Task: estimate the ωB97M-V/SMD//B3LYP-D4 result for the second intermediate in the aqueous cleavage of the Si-Si bond of Si(OH)F-Si on an edge of a ten-atom cage cut from silicon and capped with H, as on a (100) face (a cluster model of silicon) by HF2⁻ (3 further explicit waters, etchant at 1 mol/L, associative path; at this point: with the bond broken and a new group on the center).
Answer: central Si atomic charge (IAO) 1.65 e and leaving Si atom charge (IAO) -0.38 e

Task: estimate the ωB97M-V/SMD//B3LYP-D4 result for the third transition state in the aqueous cleavage of the Si-Ge bond of SiH2(OH)-GeH3 (a cluster model of SiGe) by water (3 further explicit waters, in pure water, associative path; at this point: 2 H transfers).
Answer: central Si atomic charge (IAO) 1.36 e and leaving Ge atom charge (IAO) -0.12 e